Computed values

- lithiated spinel LiTiO2: r²SCAN dominant hopping parameter t for the frontier d bands 0.447 eV, energy spread of the frontier d-orbital levels 0.11 eV, frontier d-band width W 2.85 eV, effective lattice dimensionality set by the strong intersite hopping amplitudes 3
- Sr3Er2Ru12O36 in R-3m: r²SCAN dominant hopping parameter t for the frontier d bands 0.488 eV, energy spread of the frontier d-orbital levels 0.32 eV, frontier d-band width W 2.38 eV, effective lattice dimensionality set by the strong intersite hopping amplitudes 2
- 2H-NbSe2: r²SCAN dominant hopping parameter t for the frontier d bands 0.852 eV, energy spread of the frontier d-orbital levels 2.23 eV, frontier d-band width W 5.49 eV, effective lattice dimensionality set by the strong intersite hopping amplitudes 2
- K2NbSe3 in P63/mcm: r²SCAN dominant hopping parameter t for the frontier d bands 0.215 eV, energy spread of the frontier d-orbital levels 0.12 eV, frontier d-band width W 1.23 eV, effective lattice dimensionality set by the strong intersite hopping amplitudes 2